First-principles data

- GaSe3S3Cl3 [#12]: r2SCAN+D4 formation energy -0.52 eV per atom